Simulation summary

LDA predicts that Al₃InPAs₃ (Pm) (uniaxial [001] strain of -1.6%) has a conduction-band effective mass of 0.27 m_e.
optB88-vdW gives pre-perovskite lead(II) titanate (I4/m) (under uniaxial strain of +2% in the [110] direction, other dimensions fixed) a conduction-band effective mass of 1.08 m_e.